MACE-MPA-0 (machine-learned potential) predicts that Zr2Ta2NbFe [C2/m, monoclinic] has a bulk modulus B of 143 GPa.
HSE06 gives CaY2GaO [P4/mmm, tetragonal] a bulk modulus B of 79 GPa.